With r2SCAN+rVV10, we obtain for tetragonal CuInSiS$_{4}$ [I$\bar{4}$] a density of 3.72 g/cm³, a formation energy with respect to competing phases of -11 meV/atom and an atomisation energy per atom of 4.11 eV per atom.

Calculations on triclinic TlGa$_{7}$Br$_{8}$Cl$_{8}$ [P1] with rev-vdW-DF2 yield a density of 3.70 g/cm³ and a formation energy with respect to competing phases of 86 meV/atom.

With r2SCAN+rVV10, we obtain for rhombohedral GaAl$_{4}$N$_{5}$ [R3m] a density of 3.89 g/cm³, a formation energy with respect to competing phases of 15 meV/atom and an atomisation energy per atom of 5.67 eV per atom.

With r2SCAN, we obtain for triclinic ReC$_{12}$As$_{3}$N$_{12}$F$_{32}$ [P1] a density of 2.67 g/cm³, a formation energy with respect to competing phases of 107 meV/atom and an atomisation energy per atom of 4.55 eV per atom.

Calculations on Cs15Ca16PdI16Br32 [Cm] with r2SCAN0 yield a density of 3.88 g/cm³ and a formation energy with respect to competing phases of 21 meV/atom.

With vdW-DF-cx, we obtain for orthorhombic BiSbSe$_{2}$S$_{2}$ [Cmc2$_{1}$] a density of 6.06 g/cm³.

With r2SCAN, we obtain for BaLa4Si3 [I4/mcm] a density of 5.47 g/cm³, a formation energy with respect to competing phases of 73 meV/atom, an atomisation energy per atom of 4.56 eV per atom and a density of states at the Fermi energy of 0.50 per eV per atom.

Calculations on trigonal Ca$_{2}$Bi$_{2}$Mg$_{2}$O$_{9}$ [P$\bar{3}$c1] with r2SCAN yield a density of 5.83 g/cm³, a formation energy with respect to competing phases of 34 meV/atom and an atomisation energy per atom of 4.64 eV per atom.

Calculations on rhombohedral Ag$_{14}$Sb$_{12}$O$_{37}$ [R$\bar{3}$] with r2SCAN yield a density of 7.01 g/cm³ and a formation energy with respect to competing phases of 41 meV/atom.

Calculations on monoclinic Hf$_{2}$BAsO$_{8}$ [C2] with r2SCAN yield a density of 8.45 g/cm³ and an atomisation energy per atom of 6.42 eV per atom.

With r2SCAN, we obtain for hexagonal CaGd$_{3}$LuSi$_{3}$O$_{13}$ [P6$_{3}$] a density of 6.22 g/cm³, a formation energy with respect to competing phases of 4 meV/atom and an atomisation energy per atom of 6.83 eV per atom.

Calculations on monoclinic Ag$_{3}$Ga$_{2}$Te$_{5}$ [C2] with r2SCAN yield a density of 5.95 g/cm³, a formation energy with respect to competing phases of 35 meV/atom, an atomisation energy per atom of 2.82 eV per atom and a density of states at the Fermi energy of 0.39 per eV per atom.

Calculations on LiSr2(SO4)2(OH) [P31] with PBEsol yield a density of 3.42 g/cm³ and a formation energy with respect to competing phases of 47 meV/atom.

Calculations on Ir3Te2Se6 [R-3] with r2SCAN yield a density of 9.11 g/cm³, a formation energy with respect to competing phases of 42 meV/atom, an atomisation energy per atom of 4.04 eV per atom and a density of states at the Fermi energy of 0.38 per eV per atom.

Calculations on orthorhombic Y$_{5}$Ni$_{10}$Cu$_{2}$ [Imm2] with r2SCAN yield a density of 7.23 g/cm³, a formation energy with respect to competing phases of 25 meV/atom, an atomisation energy per atom of 4.72 eV per atom and a density of states at the Fermi energy of 0.46 per eV per atom.

With r2SCAN, we obtain for orthorhombic SrPtO$_{3}$ [Pnma] a density of 8.77 g/cm³, a formation energy with respect to competing phases of 59 meV/atom and an atomisation energy per atom of 4.84 eV per atom.

Calculations on tetragonal SrPd(CN)$_{4}$ [I4/m] with r2SCAN+rVV10 yield a density of 2.49 g/cm³, a formation energy with respect to competing phases of 349 meV/atom and an atomisation energy per atom of 5.71 eV per atom.

With r2SCAN, we obtain for trigonal CsSc$_{3}$Zr$_{2}$N$_{6}$ [P$\bar{3}$m1] a density of 5.49 g/cm³, a formation energy with respect to competing phases of 31 meV/atom and an atomisation energy per atom of 6.19 eV per atom.

Calculations on monoclinic RbRhSnO$_{4}$ [P2$_{1}$/m] with r2SCAN yield a density of 5.51 g/cm³ and an atomisation energy per atom of 4.54 eV per atom.

With r2SCAN+rVV10, we obtain for tetragonal LiBiS$_{2}$ [I4$_{1}$/amd] a density of 5.46 g/cm³, a formation energy with respect to competing phases of 13 meV/atom and an atomisation energy per atom of 3.43 eV per atom.

With r2SCAN, we obtain for tetragonal ReGaSi [I4mm] a density of 11.55 g/cm³ and an atomisation energy per atom of 5.29 eV per atom.

Calculations on rhombohedral Ti$_{4}$GaC$_{3}$Te [R3m] with r2SCAN yield a density of 5.82 g/cm³, a formation energy with respect to competing phases of 139 meV/atom, an atomisation energy per atom of 5.95 eV per atom and a density of states at the Fermi energy of 0.27 per eV per atom.

Calculations on trigonal GeS [P$\bar{3}$c1] with optB86b-vdW yield a density of 3.89 g/cm³ and a formation energy with respect to competing phases of 40 meV/atom. In experiments on GeS (amorphous), the density is 3.31 g/cm³.

With r2SCAN, we obtain for triclinic Ca$_{12}$Ga$_{8}$Al$_{3}$Si$_{12}$AsN$_{36}$ [P1] a density of 3.91 g/cm³, a formation energy with respect to competing phases of 45 meV/atom and an atomisation energy per atom of 5.23 eV per atom.